First-principles data

## ordered MgHf0.5Ti0.5O3 [P4/mmm, tetragonal]
GGA-PBEsol results
mean atomic volume: 12.1 Å^3/atom

## ordered InP0.8As0.2 [I-4m2, tetragonal], (001) in-plane biaxial strain of +0.75%
PBE+D4 results
theoretical minimum direct band gap: 0.273 eV